PdGaSn3 (space group C2/m, monoclinic) by r²SCAN => DOS at EF with SOC 0.31 per eV per atom
Ba4InBi8 (space group Pmm2) by r²SCAN+rVV10 => DOS at EF with SOC 0.39 per eV per atom
YScAuZn (space group F-43m, cubic) by r²SCAN => DOS at EF with SOC 0.65 per eV per atom
Sr2Pd4AuSn3 (space group P-4m2, tetragonal) by r²SCAN => DOS at EF with SOC 0.46 per eV per atom